| Formula | Symmetry | System | Method | Result | experiment |
|---|---|---|---|---|---|
| L12 Ru3Nb | - | - | SCAN | DOS near E_F (about ±0.2 eV) 1.076 states/eV per atom; average Fermi velocity 4.973 10⁵ m/s | - |
| SrBiO3 | P21/c | +4.5% biaxial strain in the (001) plane, other dimensions held | HSE06@PBE | calculated bandgap 0.98 eV | - |
| sulvanite-type Cu3TaS4 | P-43m | on the lattice of Cu3TaSe4 | HSEsol | calculated bandgap 2.98 eV | unstrained Cu3TaS4 (sulvanite, P-43m): band gap = 2.75 eV |
| Zr2TiHfO8 | I-42m | - | DFT-PBE | directional harmonic mean hole mass ⟨1/m_h*⟩⁻¹ 1.679 mₑ | - |
| scheelite ThGeO4 | - | (001)-plane biaxial strain: +0.75% | DFT-r2SCAN | electron effective mass 0.66 mₑ | - |
| HgCuSTe | P3m1 | - | PBE+D4 | formation energy from the elements -0.08 eV/atom | - |
| ScB2N3 | R32 | - | r²SCAN+D3(BJ) | atomic volume 11.3 A^3/atom | - |
| TaZnLaSrO6 | F-43m | - | MACE-MPA-0+D3(BJ) (machine-learned potential) | frequency of the lowest Γ-point optical mode (negative values denote imaginary frequencies) -235.9 1/cm | - |